Q: What does r2SCAN give for Tl_{Ga} in SnGa2MgAs4 in I-42m, tetragonal (site fraction 1/8)?
A: The energy of substitution is 1.04 eV.

Q: What does PBEsol give for Bi_{Mg} in magnesium tetraboride in Pnma, orthorhombic (site fraction 1/8)?
A: The energy of substitution is 4.28 eV.

Q: What does HSE06 give for Mn substituting for Ag in Ag2ZnSnS4 in I-42m (1 in 8) (remark: doubtful: it includes the strain energy of another functional's geometry)?
A: The energy of substitution is -0.62 eV.

Q: What does PBEsol give for C substituting for B in FeNiB in Pnma (1 in 8)?
A: The energy of substitution is 1.59 eV.

Task: estimate the PBEsol result for Zn_{Cu} in Al2CuPt3 in P4/mmm, tetragonal (site fraction 1/4).
Answer: energy of substitution -0.59 eV

Task: estimate the MACE-MPA-0 (machine-learned potential) result for Ti substituting for Hf in MgHf2Ga9 in P4/mmm (1 in 8).
Answer: energy of substitution 0.18 eV

Q: What does r2SCAN give for Al_{Sn} in Sn2Ta in I4/mcm, tetragonal (site fraction 1/16)?
A: The energy of substitution is 0.04 eV.

Q: What does HSE06 give for Cl_{Se} (next to 3 Mg and 1 Zn) in Zn5MgS4Se2 in P3m1, trigonal (site fraction 1/6) (remark: doubtful: it includes the strain energy of another functional's geometry)?
A: The energy of substitution is 1.35 eV.

Task: estimate the HSE06 result for Pb_{Sn} (3-fold site) in Sn2TlAgCl6 in P1, triclinic (site fraction 1/6).
Answer: energy of substitution -0.39 eV

Task: estimate the r2SCAN+SOC result for S_{Sb} in AlGa5As5Sb in Cm, monoclinic (site fraction 1/4) (remark: doubtful: it includes the strain energy of another functional's geometry).
Answer: energy of substitution -0.41 eV

Task: estimate the r2SCAN result for Ag_{Ni} (5-fold site) in Ni3PtLa2As4 in C222, orthorhombic (site fraction 1/9).
Answer: energy of substitution 1.24 eV

Q: What does SCAN+rVV10 give for C_{N} (next to 1 Ge and 3 Si) in ZrGe2Si3N8 in Imm2, orthorhombic (site fraction 1/16) (remark: doubtful: it includes the strain energy of another functional's geometry)?
A: The energy of substitution is 3.48 eV.